Calculations on a neutral B interstitial in Mo8Ga40Ge (R-3) (49-atom cell, from the pure elements) with PBEsol yield a formation energy of 0.81 eV. Calculations on the (11-20) surface of ZrAuIn (P63mc) (9.1 Å film) with HSE06 yield a computed band gap of 0.00 eV. With PBEsol, we obtain for Cs2InBr5 (I4mm) a formation energy of -1.50 eV per atom. Calculations on a neutral In-on-Sb antisite (In<sub>Sb</sub>) (site 2 of 4) in InGa<sub>4</sub>PSb<sub>4</sub> (R3m) (30 atoms per supercell) with r2SCAN yield a mean outward shift of the defect site's first shell of neighbours of -0.033 Å and a largest shift of a host atom of 0.050 Å. With r2SCAN, we obtain for Mg-site Na (Na<sub>Mg</sub>) in MgAuCuO<sub>4</sub> (Imma) (1 out of 4) a lattice constant a of 5.437 Å, a lattice constant b of 5.841 Å, a lattice constant c of 12.12 Å, a mean distance from the doped site to its 4 nearest neighbours of 2.200 Å and a change in volume per atom of 3.095 %. Calculations on the (010) surface plane of V<sub>3</sub>Mo<sub>3</sub>Al (P-1) (11.3 Å slab) with r2SCAN yield a density of states within about 0.2 eV of the Fermi level of 0.766 states/eV per atom. With PBEsol, we obtain for the (11-20) surface plane of Ti<sub>2</sub>TaMo<sub>3</sub> (P3m1) (4.5 Å slab) a surface energy of 2.66 J/m². Calculations on Sr-site Rb (Rb<sub>Sr</sub>) in SrGe<sub>2</sub>O<sub>5</sub> (C2/c) (1 out of 4) with AM05 yield a net spin moment of the cell of 0.990 μB and a largest spin moment on one atom of 0.479 μB. Calculations on Cu-site Pd (Pd<sub>Cu</sub>) in Ti<sub>3</sub>Ru<sub>2</sub>Cu (P4/mmm) (1 out of 4) with PBEsol yield a density of states within about 0.4 eV of the Fermi level of 0.672 states/eV per atom. Calculations on the (10-10) surface plane of Sc<sub>4</sub>RhAu<sub>2</sub>Ag (R-3m) (4.1 Å slab) with r2SCAN+SOC (remark: doubtful: it includes the strain energy of another functional's geometry) yield a surface energy of 1.40 J/m². Calculations on Ag-site Cd (Cd<sub>Ag</sub>) in Ca<sub>4</sub>MgAg (P4/mmm) (1 out of 4) with LDA (remark: doubtful: it includes the strain energy of another functional's geometry) yield a substitution energy of -0.11 eV. With EAM (force field), we obtain for the (10-10) surface plane of CoAl<sub>5</sub> (P-3m1) (12.1 Å slab) a surface energy of 1.18 J/m². Calculations on Ba substituting for La in La4AgGa (P4/mcc) (1 in 16) with r2SCAN yield a substitution energy of 0.46 eV. With PBEsol, we obtain for the (001) surface of NbPtAu (Cmcm) (11.6 Å film) a surface energy of 2.18 J/m². With N12, we obtain for the (100) surface plane of Rh<sub>2</sub>Sb (Pnma) (11.4 Å slab) a work function of 4.10 eV. With r2SCAN, we obtain for Ti-site Mg (Mg<sub>Ti</sub>) in ZrTiFe<sub>2</sub> (P4/mmm) (1 out of 8) (remark: doubtful) a substitution energy of 1.44 eV. With HLE17, we obtain for Te substituting for Se in SiSe2 (C2/m) (1 in 24) a computed widest gap near the Fermi level of 2.302 eV and a computed gap between filled and empty levels of 2.302 eV. As measured, undoped SiSe2 (phase not stated) has a band gap of 2.4 eV. With PBEsol, we obtain for CoPt<sub>2</sub>Ni<sub>3</sub> (P3m1) a formation energy of 0.03 eV per atom. Calculations on Mg-site Ir (Ir<sub>Mg</sub>) in wurtzite MgTe (doped with 6.25% iridium) with r2SCAN yield a net spin moment of the cell of 3 μB and a largest spin moment on one atom of 1.617 μB. Calculations on a neutral Nb-on-Al antisite (Nb<sub>Al</sub>) (next to 3 Al, 12 Fe and 1 Nb) in NbFe<sub>8</sub>Al<sub>3</sub> (P3m1) (36-atom supercell, referenced to the pure elements) with SevenNet-l3i5 (machine-learned potential) yield a formation energy of 0.01 eV. Calculations on the (11-20) surface plane of Ca<sub>3</sub>SeC<sub>3</sub> (P-6m2) (4.0 Å slab) with HSE06 yield an electron affinity of 1.86 eV. Calculations on a neutral Se vacancy (V<sub>Se</sub>) (site 1 of 2) in Cr<sub>4</sub>SnSe<sub>8</sub> (R-3m) (26 atoms per supercell) with r2SCAN yield a density of states within about 0.4 eV of the Fermi level of 0.286 states/eV per atom, a spin polarisation near the Fermi level of 69.87 %, a net spin moment of the cell of 22.3 μB and a largest spin moment on one atom of 3.124 μB. Calculations on Ta-site Mo (Mo<sub>Ta</sub>) in TiTaIr<sub>2</sub> (P4/mmm) (1 out of 8) with r2SCAN+D3(BJ) yield a density of states within about 0.4 eV of the Fermi level of 0.579 states/eV per atom. With PBEsol+DMFT, we obtain for Ba-site Ti (Ti<sub>Ba</sub>) in BaCu<sub>2</sub>O<sub>2</sub> (I4<sub>1</sub>/amd) (doped with 10% titanium) a largest lasting moment of a d shell in the paramagnet of 1.876 μB and a largest instantaneous moment of a d shell of 2.073 μB.